Formula; Space group; Case; Theory; Remark; Result
edgarite (Nb₃FeS₆); P6₃22; point defect Cr_Fe, 1/4 substitution; r²SCAN; doubtful: the run may have ended in a false, metastable or unconverged electronic or spin state; "density of states within about 0.4 eV of the Fermi level 0.258 states/eV per atom; spin polarisation near the Fermi level 54.83 %; net spin moment of the cell 6.235 μB; largest spin moment on one atom 2.917 μB"
niobium gallium carbide MAX phase; -; point defect Mn_Nb, 1/16 substitution; EV93; -; "density of states within about 0.4 eV of the Fermi level 0.416 states/eV per atom; spin polarisation near the Fermi level 1.83 %; net spin moment of the cell 2.163 μB; largest spin moment on one atom 2.386 μB"
Zr₅ZnSn₃; P6₃/mcm; point defect Ga_Zn, 1/4 substitution; r²SCAN; -; density of states within about 0.4 eV of the Fermi level 0.646 states/eV per atom
TiRhAs; P31m; point defect v_Rh⁰, 27-site supercell; GGA-PBEsol; -; density of states within about 0.4 eV of the Fermi level 0.774 states/eV per atom
Hf3Rh2Co; P4/mmm; Ir substituting for Rh, 25% Ir; MS-B86bl; -; "density of states within about 0.4 eV of the Fermi level 0.691 states/eV per atom; spin polarisation near the Fermi level 8.30 %; net spin moment of the cell 3.227 μB; largest spin moment on one atom 1.499 μB"
AlB2-type hafnium diboride; P6/mmm; -; HSE; -; density of states within about 0.4 eV of the Fermi level 0.076 states/eV per atom
body-centered cubic niobium metal; -; -; rSCAN; -; density of states within about 0.4 eV of the Fermi level 1.398 states/eV per atom
PdSe2; Pa-3; -; GGA-PBEsol; -; density of states within about 0.4 eV of the Fermi level 0.561 states/eV per atom
Au4Ag; I4/m; Zn substituting for Ag, 25% Zn; r²SCAN+SOC; -; density of states within about 0.4 eV of the Fermi level 0.287 states/eV per atom
Pt3In8Ga; Pm-3m; -; rev-vdW-DF2; -; density of states within about 0.4 eV of the Fermi level 0.342 states/eV per atom
Pt₃Se₄; R3̄m; -; HSE; -; density of states within about 0.4 eV of the Fermi level 0.264 states/eV per atom
Sr2AgGa3; Fmmm; Si substituting for Ga (site 1 of 2), 1 in 18; GGA-PBEsol; -; density of states within about 0.4 eV of the Fermi level 0.556 states/eV per atom
Ba2Zn7Al; P-4m2; Au substituting for Zn (site 4 of 5), 7.14% Au; r²SCAN+SOC; doubtful: this method may have relaxed the cell to another structure than the given one; density of states within about 0.4 eV of the Fermi level 0.539 states/eV per atom
VMo; Pmmn; point defect Ta_V (next to 8 Mo and 6 V), with 6.25% tantalum; r²SCAN; -; density of states within about 0.4 eV of the Fermi level 0.820 states/eV per atom
Ti₂NbIn; Fm3̄m; -; GGA-PBEsol; -; density of states within about 0.4 eV of the Fermi level 0.964 states/eV per atom
FePd₇; Fm3̄m; point defect Nᵢ⁰, 32-site supercell; GGA-PBEsol; -; "density of states within about 0.4 eV of the Fermi level 1.205 states/eV per atom; spin polarisation near the Fermi level -27.58 %; net spin moment of the cell 19.83 μB; largest spin moment on one atom 3.386 μB"
HfTi₂In; P4/mmm; point defect Pb_In, 1/8 substitution; r²SCAN; -; density of states within about 0.4 eV of the Fermi level 1.133 states/eV per atom
TaSe2; P-6m2; -; r²SCAN+D3(BJ); -; density of states within about 0.4 eV of the Fermi level 0.635 states/eV per atom
LaPtSn₂; P2₁/m; point defect Bi_Sn (site 1 of 3), 1/16 substitution; N12; -; density of states within about 0.4 eV of the Fermi level 0.445 states/eV per atom
BaTa₄O₆; P4/mmm; point defect K_Ba, 1/4 substitution; HSE; -; density of states within about 0.4 eV of the Fermi level 0.135 states/eV per atom
MgVRuCo; F4̄3m; point defect Ru_Mg⁰, 32-site supercell; r²SCAN; -; "density of states within about 0.4 eV of the Fermi level 0.474 states/eV per atom; spin polarisation near the Fermi level 33.67 %; net spin moment of the cell 5.714 μB; largest spin moment on one atom 1.382 μB"
Hf₄S₃Se₃Te₂; P3m1; -; HSE12; -; density of states within about 0.4 eV of the Fermi level 0.091 states/eV per atom
YCuMnGe2; I-4m2; neutral Ge-on-Cu antisite, 25-atom cell; GGA-PBEsol; -; "density of states within about 0.4 eV of the Fermi level 0.497 states/eV per atom; spin polarisation near the Fermi level -31.36 %; net spin moment of the cell 14.84 μB; largest spin moment on one atom 2.816 μB"
Y₅Ir₂In₄; Pbam; point defect In_Ir⁰, 44-site supercell; HISS; -; density of states within about 0.4 eV of the Fermi level 0.393 states/eV per atom